Simulation summary

Crystal  Space group  Case  Functional  Surface energy γ [J/m²]
K₂NaMnO₄  #70  (101) facet, top layer K, then Na  r2SCAN+U  0.41
Hf₇ZrO₁₆  #119  (112) facet, top layer half a plane of O, then half a plane of Hf, half a plane of O and 4 O  r2SCAN meta-GGA  1.60